| formula | case | method | remark | result |
|---|---|---|---|---|
| atomic N adsorbed on hydroxylated monoclinic ZrO2(-111), with 2.3 terminal OH, 2.3 bridging OH and 2.3 H2O per nm² | coverage 0.75 per nm² | r2SCAN+rVV10 | at best metastable, as a reacted form is lower in r2SCAN+rVV10; a bond of the surface opens | deformation energy of the surface 3.19 eV; ΔE_int of the deformed adsorbate and slab -4.71 eV; ΔE_c,nl on adsorption (nonlocal dispersion term) -0.09 eV; change in zero-point vibrational energy on adsorption 0.10 eV; top harmonic vibrational wavenumber of the adsorbate 1236 cm^-1 |
| CH4 adsorbed on a hydroxylated MgO(111) surface with a bridging OH density of 13.1 nm⁻² | adsorbed without dissociation, 1.09/nm² | r2SCAN+rVV10 | - | deformation energy of the surface 0.00 eV; adsorbate preparation energy 0.00 eV; ΔE_int of the deformed adsorbate and slab -0.13 eV; ΔE_c,nl on adsorption (nonlocal dispersion term) -0.08 eV; change in zero-point vibrational energy on adsorption 0.03 eV; top harmonic vibrational wavenumber of the adsorbate 3144 cm^-1 |
| Si2Cl6 on unpassivated, bare Ti(0001) | adsorbed without dissociation, 0.84/nm² | r2SCAN+rVV10 | the slab's magnetism is unchecked; the slab's magnetism is probably much exaggerated; at best metastable, as a reacted form is lower in r2SCAN+rVV10 | deformation energy of the surface 0.05 eV; adsorbate preparation energy 0.01 eV; ΔE_int of the deformed adsorbate and slab -0.63 eV; ΔE_c,nl on adsorption (nonlocal dispersion term) -0.44 eV |
| SOCl2/Si(111):H, with each top-layer Si bonded to a single H | adsorbed without dissociation, 0.87/nm² | r2SCAN+rVV10 | at best metastable, as a reacted form is lower in r2SCAN+rVV10 | deformation energy of the surface 0.01 eV; adsorbate preparation energy 0.00 eV; ΔE_int of the deformed adsorbate and slab -0.31 eV; ΔE_c,nl on adsorption (nonlocal dispersion term) -0.22 eV; change in zero-point vibrational energy on adsorption 0.01 eV; top harmonic vibrational wavenumber of the adsorbate 1262 cm^-1 |
| nitrogen atom adsorbed on the clean (110) facet of InAs | adsorbate loading of 0.64 per nm² | r2SCAN+rVV10 | a bond of the surface opens | deformation energy of the surface 1.46 eV; ΔE_int of the deformed adsorbate and slab -4.24 eV; ΔE_c,nl on adsorption (nonlocal dispersion term) -0.06 eV; change in zero-point vibrational energy on adsorption 0.08 eV; top harmonic vibrational wavenumber of the adsorbate 767 cm^-1 |
| PH3 on GaN(10-10) with OH on all top Ga sites and H on all top N sites, one per site | adsorbed without dissociation, 1.01/nm² | r2SCAN+rVV10 | - | deformation energy of the surface 0.02 eV; adsorbate preparation energy 0.00 eV; ΔE_int of the deformed adsorbate and slab -0.37 eV; ΔE_c,nl on adsorption (nonlocal dispersion term) -0.16 eV; change in zero-point vibrational energy on adsorption 0.05 eV; top harmonic vibrational wavenumber of the adsorbate 2415 cm^-1 |
| N2/InP(110), clean surface | adsorbed without dissociation, 0.68/nm² | r2SCAN+rVV10 | - | deformation energy of the surface 0.00 eV; adsorbate preparation energy 0.00 eV; ΔE_int of the deformed adsorbate and slab -0.21 eV; ΔE_c,nl on adsorption (nonlocal dispersion term) -0.09 eV; change in zero-point vibrational energy on adsorption 0.02 eV; top harmonic vibrational wavenumber of the adsorbate 2425 cm^-1 |
| SiH2(NEt2)2 adsorbed on chlorinated rutile TiO2(110), with 2.6 terminal Cl and 2.6 bridging Cl per nm² | coverage 0.44 per nm², intact | r2SCAN+rVV10 | the gap nearly closes, so it's sensitive to the cell and method; at best metastable, as a reacted form is lower in r2SCAN+rVV10 | deformation energy of the surface 0.09 eV; adsorbate preparation energy 0.11 eV; ΔE_int of the deformed adsorbate and slab -1.43 eV; ΔE_c,nl on adsorption (nonlocal dispersion term) -0.74 eV |